At the GAM level, InGaZnO4 (space group R3m) (-3% biaxial strain in the (11-20) plane) shows a cell volume per atom of 12 Å³/atom. According to Stillinger-Weber (force field), HgZn₂S₂Se (space group R3m, #160) has a cell volume per atom of 22 Å³/atom. At the PBE+U level, SrV3Mn4O12 (space group R-3) shows a cell volume per atom of 11 Å³/atom. According to DFT-r2SCAN, MnTeS2 (space group R-3m) (+1% biaxial strain in the (0001) plane) (remark: doubtful) has a cell volume per atom of 22 Å³/atom.